First-principles data

With transition-state theory on optB88-vdW//r²SCAN+rVV10 (no better than guessing on published processes), we obtain for the initial uptake of bis(cyclopentadienyl)ruthenium after the inhibitor trimethoxy(propyl)silane (100 Pa; a layer with a one-molecule gap in each cell wherever it stays) on bare TiN(100) compared with a-Si$_3$N$_4$ terminated by 4.3 NH$_2$ and 4.3 NH groups per nm² (precursor partial pressure 10 Pa) (remark: r2SCAN+rVV10 missed its lab check on sticking probabilities; first steps on ideal surfaces, not a film's selectivity; one patch of a glass that a learned potential made; the limits are for a further step that takes 1 s or no time; the slab has a lower form; this approach missed its lab check on selectivity) a lower limit of log10 of the uptake rate on TiN(100) over that on Si$_3$N$_4$ at 250 °C of 8.9, a lower limit of log10 of the uptake rate on TiN(100) over that on Si$_3$N$_4$ at 350 °C of 7.7, a log10 of the TiN(100)/Si$_3$N$_4$ uptake rate ratio, upper limit, at 250 °C of 12.5 and a log10 of the TiN(100)/Si$_3$N$_4$ uptake rate ratio, upper limit, at 350 °C of 10.7.